First-principles data

Q: What does phonons alone in r2SCAN, at 300 K give for In2AsSe (space group P4/mmm)?
A: The conduction-electron mean free path at room temperature calculated with r2SCAN plus any correction for spin-orbit interaction is 12.1 nm and the phonon-limited electrical resistivity at room temperature is 14.25 μΩ-cm.

Task: estimate the hybrid DFT (HSE06) result for Bi14O20(SO4) (space group Cm) (remark: without LO-TO splitting).
Answer: highest phonon wavenumber at q = 0 (without LO–TO splitting) 1136 cm⁻¹

Q: What does DFT (PBEsol) give for MoZrGe4 (space group P4/mmm)?
A: The bulk modulus is 147 GPa.

Task: estimate the DFT (r2SCAN) result for Cu13Al2SnS16 (space group Cm).
Answer: formation enthalpy -0.40 eV per atom

Task: estimate the DFT (r2SCAN) result for the (10-14) surface of SnGeTe2 (space group R3m).
Answer: surface energy σ 0.27 J/m²

Task: estimate the DFT (r2SCAN) result for Zr5HfN8 (space group R-3m) (carriers: electrons, per-atom: 0.1).
Answer: r2SCAN superconducting Tc for n-type doping of 0.1 electrons/atom 11.1 K, Tc (anisotropic, r2SCAN, 0.1 e⁻/atom doping) 16.1 K, electron-phonon coupling strength calculated with r2SCAN for 0.1 added electrons per atom 0.65 and logarithmic average phonon frequency ω_log at a doping of 0.1 electrons per atom in r2SCAN 36.7 meV

Task: estimate the DFT (r2SCAN) result for the (001) surface of TiTc2Se (space group P4/nmm).
Answer: E_vac − EF 4.42 eV

Q: What does DFT (r2SCAN) give for Dy2NiCu3Si4 (space group P-4m2)?
A: The shear elastic modulus is 79 GPa and the Young modulus is 199 GPa.